First-principles data

## NpP (Fm-3m)
DFT (PBEsol) results
remark: doubtful: the average over energy may be far from the value at the Fermi level itself, and can even change the other way
density of states within about 0.2 eV of the Fermi level: 3.258 states/eV per atom

## orthorhombic Ba$_{2}$TlP$_{2}$ (Cmc2$_{1}$)
HSE06 hybrid DFT results
remark: doubtful: it includes the strain energy of another functional's geometry
formation energy: -0.81 eV per atom

## CdBiSeS (R3m)
HSE06 hybrid DFT results
remark: doubtful
mean Fermi velocity: 6.805 10⁵ m/s

## monoclinic AlVNb$_{2}$O$_{8}$ (Cm), spins alternating (001) planes
TM results
net magnetic moment: 0.00 μB per atom

## monoclinic C$_{5}$RuSe$_{5}$ (C2/c)
BEEF-vdW results
mean electron effective mass: 3.26 electron masses

## tetragonal LuScCu$_{2}$O$_{2}$Se$_{2}$ (P4mm)
r2SCAN meta-GGA results
formation energy: -2.08 eV per atom

## monoclinic Mg$_{2}$FeTaN$_{4}$ (P2/m)
PBEsol+DMFT results
remark: not the ground state
calculated band gap: 0.00 eV

## hexagonal KBaMo$_{6}$S$_{6}$ (P$\bar{6}$)
HSE06 hybrid DFT results
density of states within about 0.4 eV of the Fermi level: 0.240 states/eV per atom

## hexagonal PtCoAl (P6$_{3}$/mmc)
HSE06 hybrid DFT results
density of states within about 0.2 eV of the Fermi level: 0.321 states/eV per atom
spin polarisation near the Fermi level: -22.85 %
largest spin moment on one atom: 1.792 μB

## rhombohedral Rh$_{2}$NiAl$_{4}$ (R$\bar{3}$m), -4.5% biaxial strain in the (0001) plane
r2SCAN meta-GGA results
density of states within about 0.2 eV of the Fermi level: 0.245 states/eV per atom
energy relative to the unstrained cell: 58.73 meV/atom
mean in-plane stress, positive in tension: -14.85 GPa

## tetragonal Ta$_{3}$Mo$_{5}$ (P4/mmm)
PET-OMAD-S (machine-learned potential) results
bulk modulus: 230 GPa

## Mg2ZrTiO6 (R3)
MVS results
calculated smallest direct gap: 4.066 eV